Calculated properties

Crystal, Space group, Functional, Result
PbNbP2O8, "C2/m, monoclinic", r²SCAN, "P 3p electron count per atom (filled states) 1.0; phosphorus 3p band centre (filled states only, valence band top at zero) -7.91 eV; O 2p electron count per atom (filled states) 5.0; oxygen 2p band centre (filled states only, valence band top at zero) -5.71 eV"
Bi2Mn2Ba2O, "P63/mmc, hexagonal", r2SCAN+rVV10, "Bi 6p electron count per atom (filled states) 4.6; bismuth 6p band centre (filled states only, valence band top at zero) -1.50 eV; O 2p electron count per atom (filled states) 5.2; oxygen 2p band centre (filled states only, valence band top at zero) -4.04 eV"